Calculations on Cd2AsCl (R-3m) (at 6 GPa) with PET-OMat-S (machine-learned potential) yield a V/N of 22 A^3/atom.

With MACE-MPA-0 (machine-learned potential), we obtain for ordered Sc$_{0.5}$Ga$_{0.5}$N (P3m1, #156) a V/N of 13 A^3/atom.

Calculations on a sheet of Sb2S3 (+4.8% uniaxial strain along a shortest lattice vector) with DFT (PBE) yield a total energy per atom referenced to zero strain of 12.84 meV per atom and a 2D uniaxial stress σ (positive in tension) of 3.177 N/m.

With MACE-MPA-0 (machine-learned potential), we obtain for VNbO4 (Cmmm) (+2% biaxial strain in the (100) plane, other dimensions held) a total energy per atom referenced to zero strain of 11.71 meV per atom and a mean biaxial stress (tension positive) of 7.693 GPa.

With MACE-MPA-0 (machine-learned potential), we obtain for ordered Sn$_{0.2}$Si$_{0.8}$C (I-4m2, #119) an incompressibility of 195 GPa.

Calculations on SnPbSTe (P4/mmm, #123) with PET-OMat-S (machine-learned potential) yield a G$_{H}$ of 21.88 GPa, a Young's modulus (Voigt–Reuss–Hill average) of 56.67 GPa, a c$_{11}$ of 76.31 GPa, a c$_{12}$ of 50.18 GPa, a c$_{13}$ of 13.60 GPa and a c$_{33}$ of 107.0 GPa.

Calculations on AlInAsP (Pmn2$_{1}$, #31) with DFT (PBEsol) yield an incompressibility of 70 GPa.

Calculations on PdAuIn8 (C222) with revTPSS (remark: doubtful: it includes the strain energy of another functional's geometry) yield an E$_{f}$ of -0.1 eV per atom.

With DFT (PBEsol), we obtain for HgZnS2 (P3m1) a c$_{13}$ of 47.84 GPa, a c$_{33}$ of 127.9 GPa, a c$_{44}$ of 19.85 GPa, a Voigt-Reuss-Hill Poisson ratio ν$_{VRH}$ of 0.349, an aggregate compressional wave velocity V$_{P}$ of 3.947 km/s and a v$_{t}$ (polycrystal) of 1.902 km/s.

Calculations on NiMnFe (Fmm2, #42) with DFT (PBE) yield a maximum first-shell bond length around iron of 2.525 Å.

With DFT (PBEsol), we obtain for ordered Ta$_{0.5}$Nb$_{0.5}$N (P3m1, #156) an E$_{f}$ of -0.9 eV per atom.

Calculations on Nb2MoWFe8 (P3m1) with PET-OMat-S (machine-learned potential) (remark: without LO-TO splitting) yield a maximum zone-center phonon frequency (no LO-TO splitting) of 353 1/cm.

As measured, MnCo2Si (Fm-3m) has an ordered moment of 3.6 μB (L21, for Mn). With r2SCAN meta-GGA, we obtain for full-Heusler MnCo$_{2}$Si a c$_{12}$ of 177.6 GPa, a c$_{44}$ of 167.3 GPa, a maximum site-projected spin moment of 3.077 μ_B, a Voigt-Reuss-Hill Poisson ratio ν$_{VRH}$ of 0.268, an aggregate compressional wave velocity V$_{P}$ of 7.314 km/s and a v$_{t}$ (polycrystal) of 4.116 km/s.

Calculations on EuGeSb$_{2}$ (P3m1, #156) with DFT (PBEsol) yield a crystal density of 6.001 g/cm³, an average nearest-neighbour interatomic distance of 2.758 Å, a lattice parameter along the a axis of 4.024 Å, a c of 9.239 Å and an avg. NN distance at the Ge site (4 neighbors) of 2.646 Å.

With MEAM (force field), we obtain for rock-salt TiN (Fm-3m) (+1.5% uniaxial strain along [110]) a lowest optical-branch frequency at the BZ center (negative for an imaginary mode) of 454.7 1/cm.

Calculations on Pb$_{3}$Ge$_{5}$ (C222, #21) with r2SCAN meta-GGA yield a lattice parameter along the a axis of 3.171 Å, a unit-cell edge length b of 7.093 Å, a c of 17.09 Å, a crystal density of 8.510 g/cm³ and an average nearest-neighbour interatomic distance of 2.750 Å.

With GW (G₀W₀@PBE), we obtain for MgScS2I (I-4m2) a theoretical min. direct gap of 3.983 eV.

Calculations on rocksalt indium monoselenide (Fm-3m, #225) with r2SCAN meta-GGA yield a V/N of 25 A^3/atom.

With r2SCAN meta-GGA, we obtain for InCaGe (P-62m, #189) (on the lattice of CaCdGe) (remark: doubtful) a density of states N(E) averaged over approximately E$_{F}$ ± 0.2 eV of 0.286 states/eV per atom.

Calculations on a sheet of SnBrI (on the lattice of PbBrI) with HSE06@PBE yield a theoretical energy gap of 2.8 eV.

With DFT (PBEsol), we obtain for ordered In$_{0.75}$Ga$_{0.25}$ (Cmmm, #65) (at 1 GPa) (remark: without LO-TO splitting) a maximum zone-center phonon frequency (no LO-TO splitting) of 132 1/cm.

Calculations on SnGe$_{2}$O$_{6}$ (C2, #5) with SevenNet-l3i5 (machine-learned potential) yield an E$_{f}$ of -1.5 eV per atom.

With BLYP, we obtain for PdNa$_{2}$C$_{2}$ (P-3m1, #164) (at 10 GPa) a CBM effective mass of 0.21 m₀.

Calculations on MoWS$_{3}$Te (P3m1, #156) (+0.75% shear strain between [1-100] and [0001]) with PBE+D3(BJ) yield an average nearest-neighbour interatomic distance of 2.461 Å, a distance from molybdenum to the closest atom in its first coordination shell of 2.396 Å and a maximum first-shell bond length around molybdenum of 2.702 Å.